CaNi2Zr2 in I4/mmm, #139, on the lattice of CaZr2Ir2 / HISS / calculated band gap: 0.0 eV
KSe2Y in P-3m1, #164 / HSE06 / calculated band gap: 2.9 eV
CdFO2Sb in P21/m, #11, +1% biaxial strain in the (100) plane / RS-DDH / calculated band gap: 3.9 eV
HLiSe in Ama2, #40 / LDA / calculated band gap: 2.4 eV